Computed values

Within OFR2, TaNbCSn (P-3m1) (on the lattice of VNbCSn) is found to have a computed Eg of 0.00 eV.
Within PET-MAD-S 1.6 (machine-learned potential), Al8NP7 (P-4m2) is found to have a ΔEf of -0.75 eV atom⁻¹.
Within HSE06, AlAg₂Sr (R3̄m, #166) (remark: doubtful: it includes the strain energy of another functional's geometry) is found to have a ΔEf of -0.24 eV atom⁻¹.
SbGaPAs (R3m, #160) was studied in HSE06, where its ΔEf equals -0.01 eV atom⁻¹.